We ran LDA on the (11-20) facet of PdAuAl4 intermetallic [R-3m, rhombohedral] (6.4 Å thick layer) and found that its average DOS within approximately ±0.2 eV of the Fermi level is 0.472 states/eV per atom.